Within PET-OMat-S (machine-learned potential), AgPtAu6 (space group I4/mmm) (+2.25% biaxial strain in the (110) plane) is found to have an energy relative to the unstrained structure of 3.398 meV atom⁻¹ and an average in-plane stress (tensile positive) of 1.542 GPa.
Within PET-OMat-S (machine-learned potential), TiCoPtAl (space group F-43m) (+2.4% uniaxial strain along [001]) is found to have an energy relative to the unstrained structure of 2.007 meV atom⁻¹ and a σ (uniaxial, tension positive) of 1.398 GPa.